crystal; symmetry; method; remark; lowest optical phonon at the zone centre (negative if imaginary) [cm⁻¹]
carbon dioxide (CO2); P4_2/mnm; r²SCAN+D3(BJ); -; 103.0
PbFe4As10O22; P-1; r²SCAN+rVV10; not the ground state; 37.28
C5H5NS3; P-1; PET-OMat-S+D3(BJ) (machine-learned potential); -; 51.00
C8H6N2O2Te4; P-1; rVV10; -; 36.59